Simulation summary

C12H8N4O14Pr2 (C2/c) / r2SCAN+rVV10 / Pugh's ratio B/G: 2.02 / longitudinal sound velocity: 4.23 km/s / transverse sound velocity: 2.31 km/s / vm: 2.57 km/s / Debye temperature TD: 338 K / glass limit of κ_lat: 0.96 W/m-K
ScOBr (Pmmn) / r2SCAN+rVV10 / mean Bader effective charge QB of Sc: 2.04 e / mean Bader effective charge QB of O: -1.37 e / mean Bader effective charge QB of Br: -0.67 e
PtCOCl2 (P42/m) / hybrid DFT (HSE06) / calculated Eg^dir: 2.82 eV / calculated energy gap including spin-orbit interaction: 2.81 eV / calculated minimum direct band gap with spin-orbit coupling: 2.81 eV
AuBiAs (P3m1) / DFT (r2SCAN) / calculated bandgap: 0.00 eV
Mg3Ni2Sn3 (Cmcm) / DFT (r2SCAN) / Ni 3d PDOS per atom integrated over occupied states: 9.0 / nickel 3d band centre (filled states only, Fermi level at zero): -1.96 eV / Sn 5s PDOS per atom integrated over occupied states: 1.6 / tin 5s band centre (filled states only, Fermi level at zero): -7.76 eV / Sn 5p PDOS per atom integrated over occupied states: 3.5 / tin 5p band centre (filled states only, Fermi level at zero): -3.18 eV
SrHg4F12 (Im-3) / DFT (r2SCAN) / V/N: 18.7 Å³ per atom
CaAu2Al2 (P4/nmm) / DFT (r2SCAN) / volume-normalized absorption cross section of a small nanosphere in water (400–700 nm): 25 μm²/μm³ / volume-normalized absorption cross section of a small nanosphere in water (700–1350 nm): 3.8 μm²/μm³
columbite-type NiV2O6 (Pbcn) / r2SCAN+U / abs(CQ) for V: 5.58 MHz / max. NQR freq. (V): 1.19 MHz
Ag2I2Cl5 (C2/m) / r2SCAN+rVV10 / reflectance trough wavelength: 500 nm / reflectivity at the dip: 11 %
PdPtCuIn (Pmmm) / DFT (r2SCAN) / ε′(633 nm): -6.6 / imaginary part of the dielectric constant at a wavelength of 633 nm: 18
Y5Rh2Bi (I4/mcm) / DFT (r2SCAN) / D(EF) with spin-orbit interaction: 0.80 per eV per atom
Tl2InPaTe4 (P2/m) / r2SCAN+rVV10 / mean Bader effective charge QB of Tl: 0.46 e / mean Bader effective charge QB of In: 0.68 e / mean Bader effective charge QB of Pa: 1.82 e / mean Bader effective charge QB of Te: -0.86 e
Ti5NbPt2 (P-4m2) / DFT (r2SCAN) / ε′(633 nm): -9.3 / imaginary part of the dielectric constant at a wavelength of 633 nm: 29
CaCoCuGe2 (I-4m2) / DFT (r2SCAN) / average Bader volume per Ca atom: 13.3 Å^3 / average Bader volume per Co atom: 14.8 Å^3 / average Bader volume per Cu atom: 14.7 Å^3 / average Bader volume per Ge atom: 20.8 Å^3
RbCoUN3 (P2_1/m) / DFT (r2SCAN) / hull distance: 55 meV/atom / atomisation energy per atom: 4.99 eV atom⁻¹ / ρ: 6.60 g/cc / E_form (SOC): -0.803 eV atom⁻¹
V2SiC (P6_3/mmc) / DFT (r2SCAN) / interband ε2 at 0.5 eV: 41 / interband ε2 at 0.75 eV: 33 / interband ε2 at 1 eV: 22 / interband ε2 at 1.25 eV: 31 / interband ε2 at 1.5 eV: 43 / interband ε2 at 2 eV: 19